DFT results

| formula | symmetry | case | theory | specific surface energy [J/m²] |
|---|---|---|---|---|
| Al2 Zn1 (10-13) | P-3m1, no. 164 | - | r²SCAN | 0.9 |
| SmTc2Ge2 | I4/mmm | (104) surface | r²SCAN | 1.4 |